Compound, Space group, Case, Method, Remark, Result
bare Mo(110), -, "inhibitor layer of CF3C2H4SH (bound by CF3C2H4SH → C3H4SF3* + ½ H2), 1.54 nm² cell", optB88-vdW//r²SCAN+rVV10, r2SCAN+rVV10 missed its lab check on layers' densities and losses; its electronic state is in doubt, reaction energy per added molecule (from 0 to 0.7 per nm²) -2.61 eV; reaction energy per added molecule (from 0.7 to 1.3 per nm²) -2.71 eV; reaction energy per added molecule (from 1.3 to 2 per nm²) -2.68 eV; reaction energy per added molecule (from 2 to 2.6 per nm²) -2.74 eV; reaction energy per added molecule (from 2.6 to 3.3 per nm²) -2.71 eV; reaction energy per added molecule (from 3.3 to 3.9 per nm²) -2.75 eV
aluminium nitride, P63mc, "ordered alloy with As substituting for 1 of 8 N atoms, B4 parent lattice, cell formula Al8N7As, cell symmetry P3m1, total charge 0, tensile axis [0001], uniaxial stress conditions", r²SCAN, not checked against measurements; earlier instabilities weren't tested, ideal tensile strength (first peak of the true stress) 27.8 GPa; engineering tensile strain at the peak stress 11.2 %; change in the ideal tensile strength from the pure host's -35.0 %
"(Zn, Zr)-codoped w-AlN with Zn on 16.7% and Zr on 16.7% of cation sites", -, "film orientation (0001), +3% biaxial strain, Al32Zn8Zr8N48 simulation cell, one quasi-random structure", PBEsol, the same calculation in r2SCAN+rVV10 missed its lab check, optical permittivity perpendicular to c 5.81; optical permittivity along c 6.09
4H-carborundum, -, "N_{i} defect, 4H phase, in the -1 charge state", r²SCAN, such values missed their lab check; the frozen core may make Si's shifts 10 to 20% too large, initial-state Si 2p binding-energy shift from the perfect crystal (one atom 1.6 Å from the defect's centre) -1.05 eV; initial-state Si 2p binding-energy shift from the perfect crystal (one atom 1.9 Å from the defect's centre) -0.36 eV; initial-state Si 2p binding-energy shift from the perfect crystal (one atom 2.2 Å from the defect's centre) -0.58 eV; initial-state Si 2p binding-energy shift from the perfect crystal (one atom 2.3 Å from the defect's centre) -0.64 eV; initial-state Si 2p binding-energy shift from the perfect crystal (one atom 2.9 Å from the defect's centre) -0.50 eV; initial-state Si 2p binding-energy shift from the perfect crystal (one atom 3.2 Å from the defect's centre) -0.23 eV
gas-phase formation of Rh(SiH3)Cl2 and HCl from RhCl3 and SiH4 by silylation, -, -, PW6B95-D3(BJ)//ωB97X-D3(BJ), "not checked against measurements; DFT didn't confirm the whole path; a ground state's spin is unsure; part of the path wasn't followed, so the barrier may be higher", "transition-state enthalpy at 298 K (relative to the separated reactants, triplet path) -43.2 kJ/mol"
the reaction Ru(acac)2(CO)2* → Ru(acac)2(CO)* + CO* on Ru(0001) precovered with 5.7 NH per nm², -, "1.59 nm² cell, acac: acetylacetonate", harmonic transition-state theory on RPBE//rev-vdW-DF2, "any barrier to entering the layer is left out; may be too fast, as any rise to the separated fragments isn't counted", "log10 of the reaction probability per collision from the gas (300 °C, if the layer doesn't block it) -21.6"
the gas-phase dissociation PdMe2⁺ → PdMe⁺ + CH3, -, -, ωB97M-V//ωB97X-D3(BJ), not checked against measurements, dissociation energy at 0 K 1.67 eV
amorphous Si3N4 with 4.3 NH2 and 4.3 NH per nm², -, "reaction C2H3O2* + H* → CH4 + CO2* at a full inhibitor layer of acetic acid (bound by AcOH + NH2* → C2H3O2* + NH3; 4.3 per nm²), 1.16 nm² cell", transition-state theory on rev-vdW-DF2//r²SCAN+rVV10, r2SCAN+rVV10 missed its lab check on layers' densities and losses; its edge-sharing tetrahedra may be unusually reactive; one patch of a glass that a learned potential made; the slab has a lower form; with estimated vibrations, log10 of the rate constant of the forward reaction in s⁻¹ (250 °C) -20.2
the gas-phase ligand exchange YCl3 + Al(CH3)3 → Y(CH3)Cl2 + Al(CH3)2Cl, -, -, ωB97M-V//ωB97X-D3(BJ), not checked against measurements, reaction enthalpy at 298 K 63.1 kJ/mol; Gibbs energy of reaction at 100 °C and 1 bar 51.9 kJ/mol; Gibbs energy of reaction at 200 °C and 1 bar 48.7 kJ/mol; Gibbs energy of reaction at 300 °C and 1 bar 45.5 kJ/mol; Gibbs energy of reaction at 400 °C and 1 bar 42.3 kJ/mol
"(Zn, Ti)-codoped w-AlN with Zn on 16.7% and Ti on 16.7% of cation sites", -, "(0001) growth plane, -1% biaxial strain, one quasi-random Al32Zn8Ti8N48 simulation cell, free of domain walls", r²SCAN+rVV10, not checked against measurements, elastic constant C11 354 GPa; elastic constant C12 155 GPa; elastic constant C13 125 GPa; elastic constant C33 326 GPa; elastic constant C44 92 GPa
NH3 attack on a Si(OH)3-OSi(OH)3 cluster representing SiO2 with Si–O bond rupture in aqueous medium, -, "explicit solvation by 3 further H2O, 1 mol dm⁻³ etchant, by an associative mechanism", LC-ωPBE-D3(BJ)/SMD//B3LYP-D4, this method missed its lab check, "Gibbs energy barrier at 25 °C (largest rise from the reactants or any minimum reached first) 100.0 kJ/mol; log10 of the Eyring rate per bond in s⁻¹ (25 °C, 1 mol/L of etchant) -4.7"
(0001)-oriented wurtzite Al0.67Sc0.33N between shorted (111)-oriented platinum electrodes, -, "8 cation planes thick, ordered alloy with zigzag chains of the rarer cation, fcc Pt strained to fit the film, abrupt single-domain model, with 2/3 N added for each outermost cation at its top interface, polarized away from the top interface, at the interface that the polarization points toward", r²SCAN+rVV10, not checked against measurements; an electrode reconstructed, areal density of contacts from the film's Al to the electrode's Pt 7.2 per nm²; shortest length of contacts from the film's Al to the electrode's Pt 2.53 Å; mean length of contacts from the film's Al to the electrode's Pt 2.53 Å; areal density of contacts from the film's Sc to the electrode's Pt 14.5 per nm²; shortest length of contacts from the film's Sc to the electrode's Pt 2.69 Å; mean length of contacts from the film's Sc to the electrode's Pt 3.14 Å
a-In-Zn-O (cation ratio In:Zn = 1:3), -, "In atom (bonded to 6 O; 3.65 Å from the defect) at interstitial H (charge -1; as a hydroxyl; nearest metals Zn at 2.3 Å, Zn at 2.5 Å, Zn at 2.6 Å, In at 2.7 Å and Zn at 3.0 Å)", r²SCAN, "not checked against measurements; a learned potential made the glass; it may ionize in a larger cell; metals trap two of the electrons, and in HSE06 such forms are almost never as stable as charge +1; without the cell's charged background, about 0.2 eV higher per unit of positive charge; with the core hole its sign may differ", initial-state In 1s binding-energy shift (relative to its element's mean in the defect-free film) 0.00 eV; initial-state In 1s binding-energy shift (relative to the same atom without the defect) 0.06 eV
interstitial O at the coincidence interface of Pnma NiSi(010) with two sheets of graphene, -, "1 solute atom/1.13 nm², supercell matching 4:21 surface cells, rotation θ = 12.6°, ε(graphene) = 2.4%, 1%", rev-vdW-DF2, "the same calculation in r2SCAN missed its lab check; an idealized interface, with no sites tried inside the graphene", Rice-Wang change in the work of separation per solute atom (negative if embrittling) (solute on the graphene fracture surface) 4.26 eV
"gallium-doped Al0.75Sc0.25N, hexagonal BN-like polymorph with planarity enforced, 16.7% cation-site doping", -, "epitaxial constraint: wurtzite-phase (0001), biaxial strain 0%, single quasirandom configuration, Al28Sc12Ga8N48", r²SCAN+rVV10, -, mean Bader charge of Al 2.52 e; mean Bader charge of Ga 1.71 e; mean Bader charge of Sc 1.86 e; mean Bader charge of N -2.22 e
magnesia, Fm-3m, "As_{i} defect, charge state +3, free-carrier scattering neglected", HSE06 (partly with r²SCAN force constants) + T-matrix and Boltzmann transport, the same calculation in r2SCAN missed its lab check on dopants that give free carriers; the defect's scattering is probably a little low, lattice thermal conductivity at 300 K (1e17 defects/cm³) 54.8 W/(m K); lattice thermal conductivity at 300 K (1e18 defects/cm³) 54.2 W/(m K); lattice thermal conductivity at 300 K (1e19 defects/cm³) 49.2 W/(m K); lattice thermal conductivity at 300 K (1e20 defects/cm³) 29.3 W/(m K); lattice thermal conductivity at 300 K (1e21 defects/cm³) 10.7 W/(m K)